DFT results

compound, space group, case, method, result
SnTa₂TiS₈, "P2/m, #10", on the lattice of TiTa2VS8, r2SCAN+D3(BJ)-ATM, density of states within about 0.4 eV of the Fermi level 0.371 states/eV per atom
CaSrCsO₆Br, "R3, #146", -, hybrid DFT (HSE06), theoretical band gap 3.38 eV